Simulation summary

Si, S$_\text{Si}$-S$_\text{Si}$ pair, μ$_{tot}$(q = +1) = 1 μB, μ$_{tot}$(q = 0) = 0 μB by DD-r²SCAN (remark: depends on the cell's size; such values missed their lab check) => E$_{em}$ for electron capture at q = +1 (vertical, if radiative) 0.16 eV, optical ionization energy (vertical) for electron detrapping from charge 0 0.18 eV, vertical optical emission energy, defect to valence band, charge 0 before capture 0.96 eV, E$_{abs}$ for hole photoemission to the valence band from q = +1 (vertical) 0.99 eV
gadolinium- and fluorine-doped tetragonal Hf$_{0.5}$Zr$_{0.5}$O$_{2}$ (space group P42/nmc) with Gd on 12.5% of the cation sites and F on 6.25% of the anion sites, cell and ions relaxed to zero stress, single Hf$_{14}$Zr$_{14}$Gd$_{4}$O$_{60}$F$_{4}$ SQS cell by r²SCAN+rVV10 (remark: this method missed its lab check) => energy relative to the polar orthorhombic Pca2_1 phase 29.5 meV per formula unit
interstitial H in amorphous In-Si-Zn oxide (In:Si:Zn = 3:1:2) by DFT-r2SCAN (remark: a learned potential made the glass; not checked against measurements; leaves out levels buried in the valence band; some of its traps are shallow in r2SCAN, and may ionise in a larger cell) => σ over sites of the occupied KS defect-level energy (q = -1, OH beside two trapped electrons) 0.37 eV
In dangling bond (backed by two As and two O) with Si in place of the In near the interface of Al2O3 on In-terminated InAs(001), depth 1.0 Å in InAs from interface 1, upper cation-terminated InAs(001)/Al$_{2}$O$_{3}$ interface by DFT-HSE06 (remark: one site in one model; one charge is only metastable; the defect moves or rebonds away from this site; this method missed its lab check) => (+2/0) charge transition level above the VBM of InAs 0.90 eV, (+1/0) charge transition level above the VBM of InAs 0.71 eV
bare W(110) surface, gain peak (mostly the antisymmetric C-H stretch of CH3 bonded to C; the higher in wavenumber of 2 such) in the infrared difference spectrum (after less before, reacting groups only, field normal to the surface, 20 cm-1 line width) of the step Ru(dmbd)(CO)3 → Ru(dmbd)(CO)2* + CO* (dmbd = 2,3-dimethylbutadiene), 1.1 nm² surface cell by r²SCAN+rVV10 (remark: not checked against measurements; the product may have lower forms) => IR intensity gained per cell (single-line equivalent at equal height) 2.8 km/mol
In-Ga-O in the amorphous phase (In:Ga at. ratio 1:1), O atom (bonded to 2 In and 1 Ga; 2.43 Å from the defect) at an O vacancy with one H 2.4 Å away (charge -1; as H on metal; the missing O was bonded to 1 In and 2 Ga; the metals nearest to the vacant site are Ga at 1.3 Å, In at 1.9 Å, Ga at 2.2 Å, Ga at 3.6 Å and In at 3.6 Å) by LAK on r²SCAN geometries (remark: such values missed their lab check; a learned potential made the glass; metals trap two of the electrons, and in HSE06 such forms are almost never as stable as charge +1) => C_Q (e²qQ/h) of ¹⁷O 5.63 MHz
nickel replacing one titanium atom 4.6 Å below the C54 TiSi$_{2}$(131) surface terminated by silicon and titanium, axes chosen so that a < b < c by BEEF-vdW on rescaled rev-vdW-DF2 geometries (remark: the same calculation in rev-vdW-DF2 missed its lab check on pure metals) => Ni-for-Ti replacement energy (reference states: ferromagnetic solid for Ni, elemental solid for Ti) 1.69 eV
4H-SiC(0001), with one OH on each top Si atom, ordered monolayer of the silanetriol C6H8O3Si (O-H* + R-Si(OH)3 → O-Si(OH)2R* + H2O, R = phenyl), 3.49 molecules per nm², 2 per cell by rev-vdW-DF2 (remark: on the hexagonally stacked one of this polytype's two terraces; the silanes aren't cross-linked) => average number of bonds anchoring the adsorbate to the surface 1 per molecule, mean molecule–substrate silicon–oxygen bond distance 1.65 Å
GaN, Ga$_\text{i}$-Ca$_\text{Ga}$ pair, minimum-energy configuration at every charge state by DFT-r2SCAN (remark: not checked against measurements) => relaxation volume in charge state 0 29.9 Å³, biaxial strain coefficient of the formation energy, (001) plane, tensile strain positive, charge state q = 0 -386 meV/%, lowest slope of formation energy vs. tensile strain among defect orientations, uniaxial stress along [100], charge 0 -183 meV/%, dE_f/dε for uniaxial stress ∥ [100] (ε > 0 in tension, q = 0, max. over orientations) -80 meV/%
amorphous In-Ga oxide (In:Ga = 1:5), Ga atom (bonded to 5 O at 1.90 to 2.06 Å), defect-free, quenched sample 7 by HSE06 on r²SCAN geometries (remark: such values missed their lab check; a learned potential made the glass) => C_Q(⁷¹Ga) 13.4 MHz
atomic O overlayer on Al/Cu-terminated η2-CuAl(001) (b < c < a setting), supercell area of 1.23 nm² by rev-vdW-DF2 (remark: lies above a mixture of thinner and denser layers in rev-vdW-DF2) => work function at a coverage of 2.4 per nm² 4.65 eV, mean atoms-in-molecules (Bader) net charge per adsorbate at 2.4 per square nanometre -1.61 e
boron replacing a dangling-bond silicon atom back-bonded to three silicon atoms close to the Si(001)–Al$_{2}$O$_{3}$ interface, 0.9 Å deep in Si, interface 1, top Al$_{2}$O$_{3}$/Si(001) interface by HISS (remark: one site in one model; not checked against measurements) => passivation reaction energy (negative if exothermic) exchanging atoms with α-rhombohedral B and Si (Fermi level at mid-gap of Si) 0.37 eV
tetragonal SrTiO$_{3}$, Os$_\text{Ti}$ defect, μ$_{tot}$(q = +3) = 1 μB, μ$_{tot}$(q = +2) = 2 μB by DD-r²SCAN (remark: depends on the cell's size; may include a distortion of the host itself) => generalised configuration coordinate offset ΔQ between the +3 and +2 charge states 1.47 amu^½ Å, maximum ionic displacement between the +3 and +2 charge states 0.07 Å
an O vacancy near the interface of amorphous La2O3 on amorphous HfO2, 2.3 Å into the amorphous HfO2 from interface 1, total charge +1, reaction: H in the O vacancy → the vacancy + H on a nearby anion by r²SCAN + transition-state theory with a kT/h prefactor (remark: one path at one site in one model; not checked against measurements) => common logarithm of the forward rate coefficient in s⁻¹, with zero-point correction, at 125 °C -32.5, common logarithm of the forward rate coefficient in s⁻¹, with zero-point correction, at 400 °C -13.7, log10 of the reverse-reaction rate per second with zero-point vibrational energy correction, 125 °C 11.0, log10 of the reverse-reaction rate per second with zero-point vibrational energy correction, 400 °C 12.0
ZnTe (space group F-43m), Mn on Zn's site, in its lowest form at each charge by DFT-r2SCAN (remark: not checked against measurements) => diagonal component of the isotropic elastic dipole tensor, P$_{11}$ = P$_{22}$ = P$_{33}$ (charge state 0, positive for lattice expansion) 1.9 eV
In-Ga-O in the amorphous phase (In:Ga at. ratio 1:2), O atom (bonded to 1 In and 3 Ga; 3.43 Å from the defect) at an O vacancy (charge +2; the missing O was bonded to 1 In and 2 Ga; nearest metals Ga at 2.0 Å, Ga at 2.3 Å, In at 2.5 Å, Ga at 2.9 Å and Ga at 3.1 Å) by DFT-r2SCAN (remark: not checked against measurements; a learned potential made the glass; without the cell's charged background, about 0.2 eV higher per unit of positive charge; with the core hole its sign may differ) => initial-state O 1s core-level shift (CLS) from the mean O binding energy in the defect-free film 0.37 eV, initial-state O 1s core-level binding energy shift relative to the same atom in the defect-free structure 0.20 eV